First-principles data

SevenNet-0 (machine-learned potential) run on BaLuFe2O5 in P4/mmm (remark: without LO-TO splitting) finished: ω_max(Γ) = 496 1/cm
PET-OMAD-S (machine-learned potential) run on orthorhombic Mg1 Se3 Te1 Zn3 in Imm2, No. 44 finished: volume = 25 Å³ per atom
DFT (r2SCAN) run on triclinic Cu4 Nb1 Ti4 W3 in P-1, No. 2, at 2.5 GPa finished: longest center-to-vertex distance in the Nb coordination polyhedron = 3.166 Å, dilatation ΔV/V = -1.340 %
DFT (r2SCAN) run on Sr2HfNbSe6 in P4/mmm finished: DOS within ~0.2 eV of EF = 0.303 states/eV per atom
DFT (LDA) run on trigonal Cd2 Mg3 Pd4 in P-3m1, No. 164 finished: computed band gap = 0.0 eV
vdW-DF-cx run on tetragonal Sb3 Sc2 Y1 in I4/mmm, No. 139 finished: DOS within ~0.2 eV of EF = 0.166 states/eV per atom
MACE-MPA-0 (machine-learned potential) run on rhombohedral Cr3 Ru1 Ta2 in R-3m, No. 166 finished: ΔEf = -0.2 eV per atom
DFT (r2SCAN) run on trigonal Cs1 F6 Ge1 Li1 in P312, No. 149 finished: volume = 17 Å³ per atom